Calculated properties

orthorhombic Au3 Ca1 La1 (Cmcm) by DFT (r2SCAN) => absolute value of eQV_zz/h at the lanthanum nucleus 18.2 MHz, highest ν_NQR(La) 3.76 MHz
CaMg3Zn (P21/m) by DFT (r2SCAN) => absolute value of eQV_zz/h at the zinc nucleus 3.55 MHz, highest ν_NQR(Zn) 1.03 MHz
La2ScVO6 (P21/c) by r²SCAN+U => absolute value of eQV_zz/h at the scandium nucleus 3.87 MHz, highest ν_NQR(Sc) 0.742 MHz, electric field gradient (EFG) Vzz at vanadium nuclei -7.83 ×10²¹ V/m², V quadrupolar asymmetry parameter ηQ 0.37, absolute value of eQV_zz/h at the vanadium nucleus 9.85 MHz, highest ν_NQR(V) 2.08 MHz
CaLaRh (P3m1) by r²SCAN+rVV10 => absolute value of eQV_zz/h at the lanthanum nucleus 1.87 MHz, highest ν_NQR(La) 0.402 MHz, electric field gradient (EFG) Vzz at rhodium nuclei -0.57 ×10²¹ V/m², Rh quadrupolar asymmetry parameter ηQ 0.00
monoclinic In1 Np1 O6 Sr2 (P21/c) by r²SCAN+U => absolute value of eQV_zz/h at the indium nucleus 45.5 MHz, highest ν_NQR(In) 7.27 MHz
orthorhombic Gd1 H1 Ni2 Si1 (Cmcm) by DFT (r2SCAN) => absolute value of eQV_zz/h at the hydrogen nucleus 0.034 MHz, highest ν_NQR(H) 0.026 MHz
monoclinic Cl8 K1 Sb1 Sr2 (P2/m) by r²SCAN+rVV10 => absolute value of eQV_zz/h at the strontium nucleus 22.7 MHz, highest ν_NQR(Sr) 3.55 MHz, electric field gradient (EFG) Vzz at antimony nuclei 6.04 ×10²¹ V/m², Sb quadrupolar asymmetry parameter ηQ 0.02, absolute value of eQV_zz/h at the antimony nucleus 79.3 MHz, highest ν_NQR(Sb) 23.8 MHz
NiPd2Sb6 (P-31m) by DFT (r2SCAN) => absolute value of eQV_zz/h at the palladium nucleus 17.9 MHz, highest ν_NQR(Pd) 5.36 MHz, electric field gradient (EFG) Vzz at antimony nuclei 6.86 ×10²¹ V/m², Sb quadrupolar asymmetry parameter ηQ 0.57, absolute value of eQV_zz/h at the antimony nucleus 90.1 MHz, highest ν_NQR(Sb) 25.6 MHz
Ba2LaFe3O9 (P-3m1) by r²SCAN+U => absolute value of eQV_zz/h at the lanthanum nucleus 35.3 MHz, highest ν_NQR(La) 7.56 MHz
monoclinic At6 Gd1 Sb1 (C2) by r²SCAN+rVV10 => absolute value of eQV_zz/h at the antimony nucleus 20.3 MHz, highest ν_NQR(Sb) 5.93 MHz
tetragonal As4 Cu1 La2 Ni3 (P-4m2) by DFT (r2SCAN) => absolute value of eQV_zz/h at the copper nucleus 4.01 MHz, highest ν_NQR(Cu) 2.01 MHz
KNdGeS4 (P21) by r²SCAN+rVV10 => absolute value of eQV_zz/h at the germanium nucleus 14.4 MHz, highest ν_NQR(Ge) 2.33 MHz